First-principles data

Hf_ad on Al-terminated D0_22-Al3Hf(112), topmost atoms moved to the most favorable positions found, as-cut periodicity retained by DFT (r2SCAN) (remark: this method missed its lab check on pure metals' adatoms; its lowest form is Hf on Al's site plus Al adatom; a lower path may exist; no saddle was resolved above the path's highest minimum; the saddle point is unconfirmed; uses lower magnetic states in which it wasn't relaxed) -> migration barrier (along [11-1]) 1.86 eV, activation energy of diffusion, formation plus migration (along [11-1], stoichiometric crystal at 300 °C) 3.44 eV, migration barrier counted from the lowest metastable state on its path (along [11-1]) 0.75 eV, migration barrier (across [11-1]) 1.64 eV, activation energy of diffusion, formation plus migration (across [11-1], stoichiometric crystal at 300 °C) 3.21 eV, migration barrier counted from the lowest metastable state on its path (across [11-1]) 0.44 eV